DFT results

1. SnPtTe4 (Imma): PBEsol elastic Debye temperature 140.9 K
2. KInO2 (R3m): HSE06 volume 14.6 Å³ per atom
3. K2NaSb (F-43m): r2SCAN volume 33.1 Å³ per atom
4. InAl4N4Sb (R3m): r2SCAN (remark: without LO-TO splitting) top optical phonon 864 cm⁻¹